Computed values

Formula  Case  Theory  Remark  Result
C5H4Me adsorbate layer on the (111) facet of Rh  1.01 nm² cell  r²SCAN+rVV10//rev-vdW-DF2  not checked against measurements; a forced packing, past saturation; the slab's lower magnetic state isn't used  mean energy of formation per adsorbate from CH4(g) and H2(g) at 4.0 per nm² 5.85 eV
NH adlayer on the Mo(111) surface  1.2 nm² cell  optB88-vdW//rev-vdW-DF2  the surface itself rearranges; at best metastable in rev-vdW-DF2  mean energy of formation per adsorbate from NH3(g) and H2(g) at 15.0 per nm² -0.48 eV
an adlayer of OH on Ni/Si-terminated NiSi(010) (axes b < a < c)  1.16 nm² cell  optB88-vdW//rev-vdW-DF2  not checked against measurements; lies above a mixture of thinner and denser layers in rev-vdW-DF2  mean energy of formation per adsorbate from H2O(g) and H2(g) at 3.5 per nm² -1.37 eV; mean energy of formation per adsorbate from H2O(g) and H2(g) at 5.2 per nm² -1.40 eV
atomic C adlayer on Ru(10-15)  1.35 nm² cell  optB88-vdW//rev-vdW-DF2  the surface itself rearranges; may be far too high, as forms that rebuild the surface were set aside  mean energy of formation per adsorbate from CH4(g) and H2(g) at 14.0 per nm² 2.01 eV